Simulation summary

trigonal AlAsSiS (P3m1, trigonal), +1% (0001) biaxial strain, out-of-plane dimension fixed
functional: rev-vdW-DF2
onset of the high-absorption region (α ≥ 10/μm): 2.329 eV
589 nm reflectivity: 32.75 %
n(589 nm): 3.654
extinction coefficient k at 589 nm: 0.267
n(193 nm): 1.513
extinction coefficient k at 193 nm: 2.919

anatase (TiO$_2$), uniaxial [100] strain of -1.5%, laterally clamped
functional: revM06
onset of the high-absorption region (α ≥ 10/μm): 6.252 eV
589 nm reflectivity: 12.76 %
n(589 nm): 2.111
extinction coefficient k at 589 nm: 0.000
n(193 nm): 2.927
extinction coefficient k at 193 nm: 0.271
experimental value: unstrained TiO2 (anatase, I41/amd): refractive index = 2.55 (in air)